Simulation summary

## SiO2(101) (α-cristobalite, OSiMe3: 2.4 nm⁻², OH: 2.4 nm⁻²), C atom (in a molecule with no bond to the surface; bonded to 2 C and N) of intact adsorbed aniline, coverage 0.61 per nm²
PBEsol ΔSCF on r2SCAN+rVV10 geometries results
remark: not checked against measurements; one of several forms of this termination
C 1s binding energy minus that of C attached to N and 2 C in gas-phase C₆H₅NH₂: -0.99 eV

## a-InGaZnO4 model prepared by cooling at 270 K/ps, O atom (bonded to 2 In and 1 Ga; 2.83 Å from the defect) at interstitial H (charge -1; as H on metal; nearest metals Zn at 1.7 Å, In at 1.8 Å, Zn at 2.9 Å, Ga at 3.2 Å and In at 3.4 Å)
HSE06 on r2SCAN geometries results
remark: such values missed their lab check; a learned potential made the glass; usually not the lowest form at this charge; includes a lasting rearrangement of the glass
¹⁷O NMR quadrupolar coupling parameter C_Q: 4.72 MHz

## 2×1-reconstructed Si(100) with both atoms of each dimer terminated by one H apiece, dicarbonyl(cyclopentadienyl)(ethyl)ruthenium adsorbed, 1.18 nm² cell, gas at 10 Pa
transition-state theory on rev-vdW-DF2//r2SCAN+rVV10 results
remark: not checked against measurements
log10 θ_mol,eq (fractional, non-reactive) at 250 °C: -9.7

## CH2CH(a) → C2H2(a) + H(a) on the Ru(10-15) facet
RPBE//rev-vdW-DF2 results
forward barrier E_a,fwd, referenced to the adsorbed reactant: 0.32 eV